Simulation summary

In2SiF6 (space group Fm-3m)
functional: LDA
lowest zone-center optical phonon frequency (negative if imaginary): 60.43 cm-1

Cd2SbBr (space group P3m1)
functional: PBEsol
lowest zone-center optical phonon frequency (negative if imaginary): 19.52 cm-1

SiC (space group Pmma)
functional: PBE
lowest zone-center optical phonon frequency (negative if imaginary): 271.8 cm-1

TaNb5AsP5 (space group Cm)
functional: PET-MAD-S 1.6 (machine-learned potential)
lowest zone-center optical phonon frequency (negative if imaginary): 110.5 cm-1

ordered Ta0.5Nb0.5P (space group Imm2), -0.8% isotropic strain within the (001) plane
functional: PBE
lowest zone-center optical phonon frequency (negative if imaginary): 160.0 cm-1

MoNi2Al intermetallic (space group Fm-3m)
functional: LDA
lowest zone-center optical phonon frequency (negative if imaginary): 143.6 cm-1

Mn6ZnGeC2 (space group P4/mmm)
functional: PET-OMat-S (machine-learned potential)
lowest zone-center optical phonon frequency (negative if imaginary): 114.0 cm-1

ordered In0.5Ga0.5AlO3 (space group Cm)
functional: MACE-MPA-0 (machine-learned potential)
lowest zone-center optical phonon frequency (negative if imaginary): 109.5 cm-1